{"formula": "orthorhombic HfAu₃", "sg": "Pmmn, orthorhombic", "case": "in the setting with a < b", "xc": "r²SCAN + SOC", "remark": "not checked against measurements", "Fermi surface area (both spin channels included) [Å⁻²]": 20.4, "⟨v_F⟩ [×10⁵ m/s]": 6.38, "electronic density of states at the Fermi energy, N(E_F) [states/(eV atom)]": 0.379}
{"formula": "WPt2", "sg": "Immm", "xc": "r²SCAN", "remark": "not checked against measurements", "Fermi surface area (both spin channels included) [Å⁻²]": 34.5, "⟨v_F⟩ [×10⁵ m/s]": 6.70, "electronic density of states at the Fermi energy, N(E_F) [states/(eV atom)]": 0.559}